According to PBEsol, the tetragonal Ti₄In₂C (001) surface (I4₁/amd, tetragonal) (19.1 Å thick layer) has a work function Φ of 4.02 eV.
According to r2SCAN, Zn substituting for Sb in La2CuSbS5 (Ima2) (1 in 4) has a lattice parameter a of 13.25 angstrom, a b of 7.633 angstrom, a lattice parameter c of 7.731 angstrom, a mean distance between the dopant and its 4 nearest neighbours of 2.475 angstrom and a volumetric strain based on volume per atom of 0.289 %.
At the BLYP level, tetragonal AgCu₅Zn₄ (P4/mmm, tetragonal) (remark: doubtful) shows an average DOS within approximately ±0.4 eV of the Fermi level of 0.237 states/eV per atom.
At the LDA level, a (010)-oriented film of AuSn₄ (~12 Å thick, outermost Sn replaced by Sb) shows a work function Φ of 4.50 eV.
According to HSE12s, the (10-10) surface of Cd6SSe5 (P31m) (19.2 Å film) has a computed Eg^dir of 2.072 eV.
According to PBEsol, monoclinic BiSb₃Te₃S₃ (Pm, monoclinic) has an average nearest-neighbor distance for sulfur atoms of 2.600 angstrom and an average nearest-neighbor distance for tellurium atoms of 2.924 angstrom.
At the HSE06 level, the (001) surface plane of cubic MnSb₂ (manganese diantimonide) (Pa-3, cubic) (12.9 Å thick layer) (remark: doubtful: it includes the strain energy of another functional's geometry) shows an E_surf of 0.85 J/m².
According to r2SCAN, a neutral Ba vacancy (9-fold site) in Ba4Sc3O10 (I4/mmm) (34-atom cell) has an average DOS within approximately ±0.4 eV of the Fermi level of 1.075 states/eV per atom.
At the HSE06 level, a molybdenum-on-niobium substitution (Mo_Nb) (site 1 of 2) in monoclinic Hf₂Nb₃C₅ (C2/m, monoclinic) (substitution level 1/9) shows a ΔE_sub of 1.53 eV.
At the PBEsol level, the rhombohedral Co₂Al₃ (10-11) surface (R-3m, rhombohedral) (7.1 Å thick layer) shows a work function Φ of 4.36 eV.
According to SevenNet-0 (machine-learned potential), Zn substituting for Ga (6-fold site) in Ni6Ga8Al (R-3) (1 in 16) has a ΔE_sub of 0.27 eV.
According to LDA, neutral antisite uranium on the nickel sublattice (U_Ni) (site 2 of 2) in hexagonal UNi₂ (P6₃/mmc, hexagonal) (supercell size: 36 atoms) has an average DOS within approximately ±0.4 eV of the Fermi level of 1.921 states/eV per atom, a spin polarization near the Fermi level of 12.70 %, a net spin magnetization integrated over the cell of 9.272 Bohr magnetons and a maximum site-projected spin moment of 0.937 Bohr magnetons.
According to MACE-MPA-0 (machine-learned potential), the (110) surface of Ag4Al (I4/m) (9.0 Å film) has an E_surf of 0.91 J/m².
According to r2SCAN, Zr6FeAl2 (P-62m) has an average DOS within approximately ±0.4 eV of the Fermi level of 0.965 states/eV per atom.
At the HISS+SOC level, orthorhombic Na₄TlI₅ (Immm, orthorhombic) shows a computed Eg^dir of 3.535 eV.
At the TASK level, triclinic U₄Si₂Ge₂O₁₅N (P1, triclinic) shows a maximum site-projected spin moment of 1.923 Bohr magnetons.
According to r2SCAN, rhombohedral Ti₂TaNbC₃ (R3m, rhombohedral) has a lattice parameter a of 3.119 angstrom, a lattice parameter c of 29.74 angstrom, a crystal density of 8.065 g/cm^3, an average distance from each atom to its closest neighbor of 2.149 angstrom and a shortest interatomic contact of 2.116 angstrom.
At the HSE06 level, a tungsten-on-hafnium substitution (W_Hf) (site 3 of 4) in monoclinic ordered HfTa₀.₂₅Nb₀.₇₅N₂ (Pm, monoclinic) (substitution level 1/8) shows a ΔE_sub of 3.23 eV.
At the r²SCAN+D4+SOC level, the monoclinic ordered Mg₀.₅Cd₀.₅Te (010) surface (C2/m, monoclinic) (8.4 Å thick layer) (remark: doubtful: it includes the strain energy of another functional's geometry) shows an E_surf of 0.49 J/m².
At the HSE06 level, a neutral hafnium-site vacancy (V_Hf) in cubic HfFePtAl (F-43m, cubic) (32-site supercell, all Δμ = 0 relative to the elemental phases) (remark: doubtful: it includes the strain energy of another functional's geometry) shows an energy of formation of -0.08 eV.
According to r2SCAN, Ba substituting for Sr in SrLa2SnO6 (R-3) (1 in 4) has a ΔE_sub of 0.99 eV.
At the PBEsol level, W substituting for Mg in zinc-blende MgSe (F-43m) (1 in 27) shows a net spin magnetization integrated over the cell of 4 Bohr magnetons and a maximum site-projected spin moment of 2.239 Bohr magnetons.
At the r2SCAN level, a neutral hydrogen interstitial defect (Hᵢ) in cubic CsTe₂O₆ (Fd-3m, cubic) (36-site supercell, all Δμ = 0 relative to the elemental phases) (remark: doubtful: the cells may differ in a second way, such as a distortion that only some of them made, so their differences needn't come from the stated change) shows an energy of formation of -0.10 eV.
At the PET-MAD-S 1.6 (machine-learned potential) level, tetragonal KLiSe (P4/nmm, tetragonal) shows a G_VRH of 15.91 GPa, an E_VRH of 39.43 GPa, an elastic constant C11 of 51.69 GPa, an elastic constant C12 of 8.76 GPa, an elastic constant C13 of 16.95 GPa and an elastic constant C33 of 38.09 GPa.